DFT results

With HSE06 on r2SCAN geometries, we obtain for a Zn atom (bonded to 4 O; 3.51 Å from the defect) at interstitial H (charge -1; as H on metal; nearest metals In at 1.8 Å, Ga at 2.7 Å, Zn at 2.8 Å, Ga at 3.1 Å and In at 3.3 Å) in a-InGaZnO$_4$ (low density, 4.75 g/cc) (remark: such values missed their lab check; a learned potential made the glass; usually not the lowest form at this charge; the sign means little, as η is near 1) a ⁶⁷Zn quadrupolar coupling constant C_Q of 30.6 MHz.
With r2SCAN+rVV10, we obtain for the reaction O-H* + SiH4 → O-SiH3* + H2 (first ligand exchange) on a-SiO$_2$ surface, OH coverage 4.1 nm⁻² (surface supercell of 1.45 nm²) (remark: this method missed its lab check on barriers; one patch of a glass that a learned potential made) an E$_a$ from the adsorbed state of 1.50 eV, a transition state energy with respect to the isolated reactants of 1.17 eV, a reverse barrier height with respect to the products in their adsorbed state of 2.03 eV and an overall reaction barrier, maximum energy rise from any state to a subsequent state, including product desorption of 1.50 eV.
With DD-PBE0 on HSE06 geometries, we obtain for the $\mathrm{V_{O}}$–$\mathrm{Si_{Hf}}$ complex in m-HfO$_2$ (charge +1, spin 1/2, on the O site with 3 Hf at a mean 2.08 Å, about C1 symmetry, nucleus: Hf with 6 O at 2.02 to 2.24 Å, with the most spin) (remark: this charge is never the stable one) a site spin magnetisation (Voronoi-cell integration) of 0.317 electrons.
Calculations on CH$_3$NH$_2$/Ru(10-15) with detailed balance with unit sticking on RPBE//rev-vdW-DF2 (remark: the same calculation in rev-vdW-DF2 missed its lab check on binding energies) yield a common logarithm of the desorption rate coefficient k$_{des}$ in s⁻¹ at 200 °C of 7.9, a common logarithm of the desorption rate coefficient k$_{des}$ in s⁻¹ at 300 °C of 9.3 and a common logarithm of the desorption rate coefficient k$_{des}$ in s⁻¹ at 400 °C of 10.2.
Calculations on an ordered monolayer of the alkene C12H7F17 (Si-H* + R-CH=CH2 → Si-CH2CH2R*, R = 1H,1H,2H,2H-perfluorodecyl) on Si(111):H (1 H per topmost Si) with optB88-vdW on rev-vdW-DF2 geometries (remark: not checked against measurements; a small difference, which magnifies errors) yield a ΔE$_{rxn}$ per additional molecule for a coverage change from 2.23 to 2.61 nm⁻² (exothermic if negative) of -2.4 eV and a ΔE$_{rxn}$ per additional molecule for a coverage change from 2.61 to 3.13 nm⁻² (exothermic if negative) of -2.9 eV.
Calculations on interstitial O in 4H-SiC in P63mc (net spin 1 μB at charge +1 and 0 μB at charge 0, in a metastable form at charge 0) with HISS yield a total mass-weighted distortion ΔQ (+1/0) of 3.64 amu^½ Å and a peak atomic displacement for the +1/0 charge-state pair of 0.46 angstrom.